Within SCAN+rVV10, Ag6CaSr2(10-10) surface [P6/mmm, #191] (7.1 Å thick) (remark: doubtful) is found to have an electron work function of 3.46 eV. L21 AlCo2Mn(110) surface (6.0 Å thick) was studied in PBEsol+SOC, where its electron work function equals 4.77 eV. Au5Ba(10-10) surface [P6/mmm, #191] (12.0 Å thick) was studied in rev-vdW-DF2, where its electron work function equals 4.93 eV. Al8Rh(100) surface [I4/mmm, #139] (16.8 Å thick) was studied in r2SCAN+SOC, where its electron work function equals 3.99 eV. Within DFT (LDA), a two-dimensional crystal of TlMoOCl4 [C2, #5] (1L) (remark: doubtful) is found to have an electron work function of 6.00 eV. The (100) surface of In2AsSb [P4/nmm] (5.7 Å film) was studied in DFT-PBEsol, where its electron work function equals 4.43 eV. Within DFT-HSE06, a (100) slab of RhTiSi (t ≈ 12 Å, outermost Ti atoms replaced with Ta) is found to have an electron work function of 3.68 eV. InScLa(100) surface [P4/nmm, #129] (9.4 Å thick) was studied in r2SCAN+SOC, where its electron work function equals 2.95 eV.